First-principles data

When a regular Si–Si bond with an extra N near the interface of SiO$_{2}$ on Si$_{0.5}$Ge$_{0.5}$(001) strained to the silicon lattice (1.6 Å into the Si0.5Ge0.5 from interface 1) is calculated with HSE (remark: one site in one model; a metastable level; the defect moves or rebonds away from this site; its rebonding leaves an atom further out short of a bond; this method missed its lab check), the (+1/0) charge transition level above the VBM of Si$_{0.5}$Ge$_{0.5}$ is 0.73 eV.